La₃TaO₇ (space group P1̄) / r²SCAN shifted to the HSE06 gap / direct absorption edge (α = 1 μm⁻¹) 5.54 eV / theoretical E_onset − Eg 0.37 eV / direct absorption edge (α = 10 μm⁻¹) 5.73 eV / direct absorption coefficient at 589 nm 0.00 per μm / ideal PCE at 0.5 μm absorber thickness (direct transitions only) 0.0 %
trirutile Al₂TeO₆ / r²SCAN shifted to the HSE06 gap / direct absorption edge (α = 1 μm⁻¹) 5.08 eV / theoretical E_onset − Eg 0.85 eV / direct absorption edge (α = 10 μm⁻¹) 5.87 eV / direct absorption coefficient at 589 nm 0.00 per μm / ideal PCE at 0.5 μm absorber thickness (direct transitions only) 0.0 %
C₁₆H₁₈ClN₃O₂ (space group P1̄) / r²SCAN+rVV10 shifted to the HSE06 gap / direct absorption edge (α = 1 μm⁻¹) 3.14 eV / theoretical E_onset − Eg 0.21 eV / direct absorption edge (α = 10 μm⁻¹) 3.92 eV / direct absorption coefficient at 589 nm 0.00 per μm / ideal PCE at 0.5 μm absorber thickness (direct transitions only) 2.7 %
CrGe₂F₆ (space group C2/c) / r²SCAN+U+rVV10 shifted to the HSE06 gap / direct absorption edge (α = 1 μm⁻¹) 4.45 eV / theoretical E_onset − Eg 0.83 eV / direct absorption edge (α = 10 μm⁻¹) 6.00 eV / direct absorption coefficient at 589 nm 0.00 per μm / ideal PCE at 0.5 μm absorber thickness (direct transitions only) 0.1 %
MnThBr₆ (space group P3̄1m) / r²SCAN+U+rVV10 shifted to the HSE06 gap / direct absorption edge (α = 1 μm⁻¹) 4.40 eV / theoretical E_onset − Eg 0.50 eV / direct absorption edge (α = 10 μm⁻¹) 4.72 eV / direct absorption coefficient at 589 nm 0.00 per μm / ideal PCE at 0.5 μm absorber thickness (direct transitions only) 0.0 %
C₆H₁₇BClN (space group P2₁) / r²SCAN+rVV10 shifted to the HSE06 gap / direct absorption edge (α = 1 μm⁻¹) 7.62 eV / theoretical E_onset − Eg 0.40 eV / direct absorption edge (α = 10 μm⁻¹) 8.37 eV / direct absorption coefficient at 589 nm 0.00 per μm / ideal PCE at 0.5 μm absorber thickness (direct transitions only) 0.0 %
C7H4Ag2O6S (space group C2/c) / r²SCAN+rVV10 shifted to the HSE06 gap / direct absorption edge (α = 1 μm⁻¹) 4.23 eV / theoretical E_onset − Eg 0.26 eV / direct absorption edge (α = 10 μm⁻¹) 4.40 eV / direct absorption coefficient at 589 nm 0.00 per μm / ideal PCE at 0.5 μm absorber thickness (direct transitions only) 0.0 %
CaGaTaO₅ (space group C2/c) / r²SCAN shifted to the HSE06 gap / direct absorption edge (α = 1 μm⁻¹) 5.65 eV / theoretical E_onset − Eg 0.34 eV / direct absorption edge (α = 10 μm⁻¹) 6.12 eV / direct absorption coefficient at 589 nm 0.00 per μm / ideal PCE at 0.5 μm absorber thickness (direct transitions only) 0.0 %
Mn₆(PO₄)₄·H₂O (space group Cc) / r²SCAN+U shifted to the HSE06 gap / direct absorption edge (α = 1 μm⁻¹) 5.79 eV / theoretical E_onset − Eg 1.10 eV / direct absorption edge (α = 10 μm⁻¹) 7.03 eV / direct absorption coefficient at 589 nm 0.00 per μm / ideal PCE at 0.5 μm absorber thickness (direct transitions only) 0.0 %
C₃₂H₂₆O₆ (space group P1̄) / r²SCAN+rVV10 shifted to the HSE06 gap / direct absorption edge (α = 1 μm⁻¹) 3.01 eV / theoretical E_onset − Eg 0.02 eV / direct absorption edge (α = 10 μm⁻¹) 3.10 eV / direct absorption coefficient at 589 nm 0.00 per μm / ideal PCE at 0.5 μm absorber thickness (direct transitions only) 4.4 %
C₁₃H₁₂Cl₂N₄OPb (space group P1̄) / r²SCAN+rVV10 shifted to the HSE06 gap / direct absorption edge (α = 1 μm⁻¹) 3.16 eV / theoretical E_onset − Eg 0.00 eV / direct absorption edge (α = 10 μm⁻¹) 3.67 eV / direct absorption coefficient at 589 nm 0.00 per μm / ideal PCE at 0.5 μm absorber thickness (direct transitions only) 3.1 %
C₅H₅NCl₂ (space group P2₁/m) / r²SCAN+rVV10 shifted to the HSE06 gap / direct absorption edge (α = 1 μm⁻¹) 4.00 eV / theoretical E_onset − Eg 0.00 eV / direct absorption edge (α = 10 μm⁻¹) 4.20 eV / direct absorption coefficient at 589 nm 0.00 per μm / ideal PCE at 0.5 μm absorber thickness (direct transitions only) 0.0 %
CrHBr4 (space group C2/c) / r²SCAN+U+rVV10 shifted to the HSE06 gap / direct absorption edge (α = 1 μm⁻¹) 3.04 eV / theoretical E_onset − Eg 0.09 eV / direct absorption edge (α = 10 μm⁻¹) 3.42 eV / direct absorption coefficient at 589 nm 0.00 per μm / ideal PCE at 0.5 μm absorber thickness (direct transitions only) 4.1 %
C₄H₃N₂O₃PZn (space group P2₁/c) / r²SCAN+rVV10 shifted to the HSE06 gap / direct absorption edge (α = 1 μm⁻¹) 4.21 eV / theoretical E_onset − Eg 0.03 eV / direct absorption edge (α = 10 μm⁻¹) 4.83 eV / direct absorption coefficient at 589 nm 0.00 per μm / ideal PCE at 0.5 μm absorber thickness (direct transitions only) 0.0 %
C₆H₁₀CoO₆ (space group C2/c) / r²SCAN+U+rVV10 shifted to the HSE06 gap / direct absorption edge (α = 1 μm⁻¹) 3.66 eV / theoretical E_onset − Eg 0.02 eV / direct absorption edge (α = 10 μm⁻¹) 3.70 eV / direct absorption coefficient at 589 nm 0.00 per μm / ideal PCE at 0.5 μm absorber thickness (direct transitions only) 0.7 %
protactinium tetrafluoride (space group P4̄2₁c) / r²SCAN shifted to the HSE06 gap / direct absorption edge (α = 1 μm⁻¹) 3.07 eV / theoretical E_onset − Eg 0.18 eV / direct absorption edge (α = 10 μm⁻¹) 3.30 eV / direct absorption coefficient at 589 nm 0.00 per μm / ideal PCE at 0.5 μm absorber thickness (direct transitions only) 3.2 %
NaCeP2Se6 (space group P21/c) / r²SCAN+rVV10 shifted to the HSE06 gap / direct absorption edge (α = 1 μm⁻¹) 2.95 eV / theoretical E_onset − Eg 0.04 eV / direct absorption edge (α = 10 μm⁻¹) 4.40 eV / direct absorption coefficient at 589 nm 0.00 per μm / ideal PCE at 0.5 μm absorber thickness (direct transitions only) 1.7 %
SnV2Br6 (space group C2/m) / r²SCAN+U+rVV10 shifted to the HSE06 gap / direct absorption edge (α = 1 μm⁻¹) 3.25 eV / theoretical E_onset − Eg 0.23 eV / direct absorption edge (α = 10 μm⁻¹) 3.99 eV / direct absorption coefficient at 589 nm 0.00 per μm / ideal PCE at 0.5 μm absorber thickness (direct transitions only) 2.4 %
Ca₇Ge₂NbN₉ (space group P2₁/m) / r²SCAN shifted to the HSE06 gap / direct absorption edge (α = 1 μm⁻¹) 3.40 eV / theoretical E_onset − Eg 0.02 eV / direct absorption edge (α = 10 μm⁻¹) 4.02 eV / direct absorption coefficient at 589 nm 0.00 per μm / ideal PCE at 0.5 μm absorber thickness (direct transitions only) 1.6 %
C₁₄H₂₀O₄ (space group P1̄) / r²SCAN+rVV10 shifted to the HSE06 gap / direct absorption edge (α = 1 μm⁻¹) 6.03 eV / theoretical E_onset − Eg 0.10 eV / direct absorption edge (α = 10 μm⁻¹) 6.90 eV / direct absorption coefficient at 589 nm 0.00 per μm / ideal PCE at 0.5 μm absorber thickness (direct transitions only) 0.0 %
Ag₃Cr(NH₃)₆(CN)₆·2H₂O (space group P1̄) / r²SCAN+rVV10 shifted to the HSE06 gap / direct absorption edge (α = 1 μm⁻¹) 4.29 eV / theoretical E_onset − Eg 0.01 eV / direct absorption edge (α = 10 μm⁻¹) 4.36 eV / direct absorption coefficient at 589 nm 0.00 per μm / ideal PCE at 0.5 μm absorber thickness (direct transitions only) 0.0 %
silver yttrium molybdate (space group I4̄m2) / r²SCAN shifted to the HSE06 gap / direct absorption edge (α = 1 μm⁻¹) 3.94 eV / theoretical E_onset − Eg 0.67 eV / direct absorption edge (α = 10 μm⁻¹) 4.47 eV / direct absorption coefficient at 589 nm 0.00 per μm / ideal PCE at 0.5 μm absorber thickness (direct transitions only) 0.1 %
PtSO4 (space group Cc) / r²SCAN+rVV10 shifted to the HSE06 gap / direct absorption edge (α = 1 μm⁻¹) 3.90 eV / theoretical E_onset − Eg 0.29 eV / direct absorption edge (α = 10 μm⁻¹) 4.38 eV / direct absorption coefficient at 589 nm 0.00 per μm / ideal PCE at 0.5 μm absorber thickness (direct transitions only) 0.2 %
BaFePuO₆ (space group P3̄1c) / r²SCAN+U shifted to the HSE06 gap / direct absorption edge (α = 1 μm⁻¹) 2.78 eV / theoretical E_onset − Eg 0.06 eV / direct absorption edge (α = 10 μm⁻¹) 2.82 eV / direct absorption coefficient at 589 nm 0.00 per μm / ideal PCE at 0.5 μm absorber thickness (direct transitions only) 7.2 %